When Na4SiGeO6 in Cm (1/1 SL) is calculated with MACE-MPA-0 (machine-learned potential), the bulk modulus B is 58 GPa. When BAlSb2 in P3m1 is calculated with DFT-PBEsol, the unit cell dimension a is 3.969 Å, the c is 6.798 Å, the mass density is 5.037 g/cm³, the mean nearest-neighbor separation is 2.382 Å and the mean Sb–neighbor distance (4 nearest neighbors) is 2.478 Å. We ran rev-vdW-DF2 on a sheet of Ti2Te2P (two layers, parallel, Te over Te) and found that its theoretical bandgap is 0.00 eV. When YLaO3 in P3m1 (3/3 SL) is calculated with DFT-PBEsol, the electron effective mass is 1.88 m_0. When AlIn2PSb2 in I-4m2 is calculated with PET-MAD-S 1.6 (machine-learned potential), the formation energy is -0.26 eV per atom. When CoMnAg2O4 in P-3m1 (1/1 SL) is calculated with PBE+U (remark: doubtful: the run may have ended in a false, metastable or unconverged electronic or spin state), the net magnetization is 0.97 Bohr magnetons per atom. When a 2D sheet of Bi2PbTe4 (parallel-stacked bilayer, Te on top of Bi) is calculated with r2SCAN+rVV10, the electron affinity (EA) is 4.32 eV. We ran DFT-HSE06 on a sheet of MoSe2 (two layers, turned 180°, Se over a hollow) and found that its theoretical bandgap is 1.74 eV. We ran EAM (force field) on FePt2Ni in Pmmm and found that its G_VRH is 55.00 GPa, its modulus of elasticity (Hill average) is 151.8 GPa, its Poisson's ratio (Hill) is 0.381, its longitudinal sound velocity v_l (polycrystalline) is 4.160 km s⁻¹, its S-wave velocity of the polycrystalline material is 1.827 km s⁻¹ and its Debye temperature from elastic constants is 263.1 K. We ran DFT-PBEsol on Fe3Mn3Ge2 in P-6m2 and found that its cell volume per atom is 11.4 Å³/atom. When SnPb5S6 in C2/m is calculated with DFT-r2SCAN, the cell volume per atom is 26.3 Å³/atom. When Zn4MgHf in Pmma (2/2 SL) is calculated with DFT-PBE, the mean Hf–neighbor distance (16 nearest neighbors) is 3.072 Å. When NbTaPSbS2 in Pm (2/2 SL) is calculated with DFT-PBE, the mean Ta–neighbor distance (5 nearest neighbors) is 2.523 Å and the mean Nb–neighbor distance (5 nearest neighbors) is 2.528 Å. When InScO3 in P-3m1 (2/2 SL) is calculated with DFT-PBE (remark: doubtful: it includes the strain energy of another functional's geometry), the formation energy is -2.39 eV per atom. We ran DFT-PBEsol on SnTiLaNaO6 in P4mm (1/1 SL) and found that its cell volume per atom is 12.4 Å³/atom. When Sn4CuAgNiCo in Pm (2/2 SL) is calculated with PET-OMat-S (machine-learned potential), the cell volume per atom is 19.3 Å³/atom. We ran DFT (LDA) on a 2D sheet of PbSrPI (two monolayers stacked with a 180° twist, lead above phosphorus) and found that its interlayer binding energy of the bilayer is 0.201 J/m2. We ran DFT-r2SCAN on Cu3TeSe in P4mm (1 + 1 superlattice) (remark: doubtful: it includes the strain energy of another functional's geometry) and found that its formation energy is -0.11 eV per atom. We ran DFT-PBE on Ge2N2O in Cmc2_1 and found that its directionally averaged hole effective mass (harmonic mean) is 1.539 m_0. When a 2D sheet of WS2 (two monolayers stacked with a 180° twist, sulfur above tungsten) is calculated with DFT (LDA), the electron affinity (EA) is 4.16 eV. We ran DFT (LDA) on a 2D sheet of WSeTe (parallel-stacked bilayer, Se on top of Te) (remark: doubtful) and found that its valence band maximum below the vacuum level is 4.33 eV. We ran DFT (LDA) on CsKPtC2 in P2/m (1 + 1 superlattice) and found that its theoretical bandgap is 0.62 eV. We ran vdW-DF-cx on NbTaC in P3m1 and found that its N(E) within ~0.4 eV of E_F is 0.392 states/eV per atom. When In2AlGaN2As2 in Pmm2 (1 + 1 superlattice) is calculated with DFT-PBE, the mass density is 5.480 g/cm³, the mean nearest-neighbor separation is 2.183 Å, the unit cell dimension a is 3.509 Å, the lattice parameter b is 3.941 Å, the c is 11.05 Å and the mean Ga–neighbor distance (2 nearest neighbors) is 2.038 Å.